First-principles data

At the HSE06 on r²SCAN geometries level, an added Co atom in a-TiSi2O6 (ensemble mean over amorphous models, lowest-energy site in each) (remark: not checked against measurements; a learned potential made the glass) shows a (+3/+2) thermodynamic transition level above the valence band edge of 0.52 eV.
According to r²SCAN molecular dynamics, one impact of a neutral 50 eV Ne atom on p(2×2)-reconstructed clean Si(100) with buckled dimers (0° off-normal, 0 K slab, initial line of flight 1.79 Å from Si in the top layer and 0.84 Å from Si at z = 1.4 Å, depth z positive into the slab from the outermost host atom) (remark: one trajectory, not a mean) has a projectile d_NN (t = 0.6 fs) of 3.30 angstrom, a projectile d_NN (t = 3.6 fs) of 2.77 angstrom, a projectile d_NN (t = 6.6 fs) of 2.32 angstrom, a projectile d_NN (t = 9.6 fs) of 1.99 angstrom, a projectile d_NN (t = 12.6 fs) of 1.83 angstrom and a projectile d_NN (t = 15.8 fs) of 1.35 angstrom.
According to transition-state theory with Eckart tunneling on CCSD(T)//ωB97X-D3(BJ), the oxidative addition reaction RhCl(CO)2 + PH3 → RhH(PH2)Cl(CO)2 in the gas phase (remark: the same calculation in ωB97M-V missed its lab check on rates; overstated, as the saddle lies below the reactants; may be far slower at low pressure; the pair may be trapped as a complex; its basis overbinds saddles with such heavy atoms, so the barrier is probably too low) has a log10 of the high-pressure-limit rate constant (cm³ molecule⁻¹ s⁻¹) at 100 °C of -9.4, a log10 of the high-pressure-limit rate constant (cm³ molecule⁻¹ s⁻¹) at 200 °C of -9.6, a log10 of the high-pressure-limit rate constant (cm³ molecule⁻¹ s⁻¹) at 300 °C of -10.0 and a log10 of the high-pressure-limit rate constant (cm³ molecule⁻¹ s⁻¹) at 400 °C of -10.4.
At the r²SCAN+rVV10 level, antipolar orthorhombic (Pbca) Hf0.5Zr0.5O2 with Gd on 12.5% of the cation sites and F on 6.25% of the anion sites (stress-free, one quasi-random Hf14Zr14Gd4O60F4 cell) shows an effective number of nearest neighbors of O of 3.4, an average length of bonds to O of 2.149 angstrom, an effective number of nearest neighbors of F of 2.9 and an average length of bonds to F of 2.246 angstrom.
According to r²SCAN+rVV10, the etch step *In + *AsH2 + HF(g) → *In-F + AsH3(g) (HF turning AsH2 into AsH3; once the site has reacted with 2 HF) on unpassivated InAs(110) surface (in-plane cell area of 1.57 nm²) (remark: not checked against measurements; a higher saddle may lie on the way; the saddle covers only a later part of the step; the saddle covers only part of the step) has a backward barrier from the surface-bound products of 0.03 eV.
At the HSE06+D3(BJ)//r²SCAN+rVV10 level, a supported Au4 cluster on low-cristobalite SiO2(101) covered with OSiMe3 at 2.4 groups/nm² and OH at 2.4 groups/nm² (best structure from the search, no reaction with the substrate) (remark: the same calculation in r2SCAN+rVV10 missed its lab check; may include a change of the surface itself; an atom lies within the surface; the flat form isn't level) shows an average adatom–adatom binding energy per atom of the cluster, isolated-adatom reference (positive = attractive) of 1.44 eV, an average energy per atom needed to remove all atoms of the cluster from the surface to vacuum as free atoms of 1.96 eV and an energy to split into supported clusters of 2 and 2 atoms of 0.51 eV.
According to r2SCAN meta-GGA, Be on Ga's site next to F on N's site in wurtzite GaN [P63mc] (charge +1, Cs symmetry, local vibrational mode: the highest of 5) has a proportion of the vibrational mode's kinetic energy localised on the beryllium of the defect of 0.53, a fraction of the mode's kinetic energy on an N atom 1.70 Å from the defect's Be (larger fraction of 2 such atoms) of 0.14, a fractional contribution to the mode's kinetic energy from the smaller contributor of 2 nitrogen atoms 1.70 Å from the defect's beryllium of 0.13, a modal KE fraction (N neighbour, 1.71 Å from defect Be) of 0.03 and a vibration angle of the defect's Be atom with respect to the c-axis of 88 deg.
According to HISS, an O vacancy with added NH near the interface of Al2SiO5 on GaN(0001) (0.8 Å into the amorphous Al2SiO5 from interface 1, the Ga face, (0001), of GaN against Al2SiO5) (remark: one site in one model; a lower structure may be missing; not checked against measurements) has an E_B vs. free NH radical, positive if bound, constant charge +2 of 2.83 eV, a NH removal energy to a free NH radical with E_F at the GaN valence-band maximum of 2.83 eV and a binding energy of NH relative to the free radical (positive = bound), Fermi energy at the GaN gap centre of 3.90 eV.
According to r²SCAN with HSE06 band edges, a rhodium substitutional on aluminum (Rh_Al) in Ga3AlP4 (gallium aluminum phosphide) [P-43m] (atomically ordered alloy) (remark: a lower state may be missing; such peaks were too low in GaN) has a luminescence peak if a centre of charge +1 captures an electron radiatively of 1.04 eV.
According to r²SCAN+rVV10, a vacuum-separated Hf0.5Zr0.5O2 (111) slab containing 5 cation planes and constructed from the nonpolar orthorhombic structure (space group Pbcn) (hkl in the 4.9 × 5.7 × 5.2 Å setting, alternating-plane Hf/Zr ordering, in-plane lattice free to relax, areas as cut from the crystal, unpassivated) (remark: not checked against measurements; the film left that phase as it relaxed, and what it became depends on the search; the k-mesh can miss a band edge) has an IP (average of both sides) of 7.17 eV, a χ (mean of both faces) of 2.59 eV and a theoretical E_gap (counting any surface states) of 4.57 eV.
According to HSE06 hybrid DFT, Ta on Al's site in α-Al2O3 [R-3c] (net spin 0 μB at charge +2 and 1 μB at charge +1) (remark: such barriers missed their lab check, and real ones can be far lower) has a non-radiative electron-capture barrier by Marcus theory, starting from charge state +2 of 1.25 eV, a classical h⁺ capture barrier (CCD curve crossing, q_initial = +1) of 2.39 eV and a hole capture barrier from Marcus theory (initial charge state +1) of 2.10 eV.
At the r²SCAN-D4/SMD//B3LYP-D4 with no outer waters level, the aqueous equilibrium [La(H2O)9]³⁺ + SO4²⁻ ⇌ [La(SO4)(H2O)8]⁺ + H2O (ligand, in any protonation state: sulfate) (remark: the same calculation in ωB97M-V/SMD missed its lab check; the method's mean absolute error on like measurements is 10.1 log units) shows a binding constant expressed as log10 K at 25 °C of 9.1.